First-principles data

(101)-oriented Cd₂AsBr surface (space group I4̄2d, No. 122) | r²SCAN+rVV10 | surface energy: 0.36 J m-2
Y₂Si₂O₇(110)/LaSeF(101̄0) heterojunction | r²SCAN+rVV10 with HSE06 band edges | valence band step from LaSeF to Y₂Si₂O₇: -2.10 eV | conduction band step from LaSeF to Y₂Si₂O₇: 2.07 eV
hexagonal MoS₂(0001)/CdTe(111)B heterojunction | r²SCAN+rVV10 with HSE06 band edges | valence band step from CdTe to MoS₂: -0.576 eV | conduction band step from CdTe to MoS₂: -0.421 eV
Na(100) grown on Co₂Al₉(001) | r²SCAN+rVV10 | interfacial work of separation: 1.09 J m-2 | shortest interatomic distance across the interface: 2.66 Å | work function of Na minus that of Co₂Al₉: -1.68 eV
I4/mmm In(101) on I4/mcm Nb5Ge3(101) | r²SCAN+rVV10 | interfacial work of separation: 2.37 J m-2 | shortest interatomic distance across the interface: 2.82 Å | work function of In minus that of Nb₅Ge₃: 0.213 eV
SnTe(110)/Si(110) heterojunction | r²SCAN+rVV10 with HSE06 band edges | valence band step from Si to SnTe: 0.626 eV | conduction band step from Si to SnTe: -0.235 eV [expt.: the interface of Si with SnTe: valence band offset 0.1 eV (SnTe's edge is the higher, film, 80 to 180 K, p-Si substrate, thin Te layer at interface, I-V activation energy)]
ordered Mg₀.₇₅Zn₀.₂₅Te (space group P4̄3m, No. 215) | DFT-HSE06 | calculated Eg: 2.77 eV
NbGe₂(0001) grown on Au(111) | r²SCAN+rVV10 | interfacial work of separation: 2.50 J m-2 | shortest interatomic distance across the interface: 2.56 Å | work function of NbGe₂ minus that of Au: -0.884 eV
Gd₃NbO₇(100)/GaSb(110) heterojunction | r²SCAN+rVV10 with HSE06 band edges (remark: 4f levels left out) | valence band step from GaSb to Gd₃NbO₇: -2.93 eV | conduction band step from GaSb to Gd₃NbO₇: 0.711 eV
YPO₄(100) grown on TlInTe₂(110) | r²SCAN+rVV10 | interfacial work of separation: 0.408 J m-2 | shortest interatomic distance across the interface: 2.70 Å | interface dipole: 0.129 eV
InTa₃ (space group Pm3̄n, No. 223), partner: MgO(001) | r²SCAN+rVV10 | adhesion energy per unit area on MgO(001) at the r²SCAN+rVV10 level: 1.04 J m-2 | r2SCAN+rVV10 wetting ratio with MgO(001): 0.23 | interface energy γ_int on MgO(001) from r²SCAN+rVV10: 2.53 J m-2
fcc Co(111) grown on InSb(110) | r²SCAN+rVV10 (remark: this method failed a lab check: work of separation) | interfacial work of separation: 1.84 J m-2
β-Ga2O3/β-Al1.25Ga0.75O3 on β-Al1.25Ga0.75O3(010) | a dielectric-dependent hybrid+SOC | conduction band step from β-Ga₂O₃ to β-Al₁.₂₅Ga₀.₇₅O₃: 1.41 eV | calculated energy gap of β-Ga₂O₃: 5.26 eV | calculated energy gap of β-Al₁.₂₅Ga₀.₇₅O₃: 6.74 eV
Au(111) grown on SrZn₂As₂(101̄1) | r²SCAN+rVV10 | shortest interatomic distance across the interface: 2.56 Å | interface dipole: 1.70 eV
Fm-3m Au(110) on Pnma GeS(001), fit 3 | r²SCAN+rVV10 | shortest interatomic distance across the interface: 2.46 Å | interface dipole: 0.259 eV
V(110) grown on CuBr(100) | r²SCAN+rVV10 (remark: this method failed a lab check: work of separation) | interfacial work of separation: 2.36 J m-2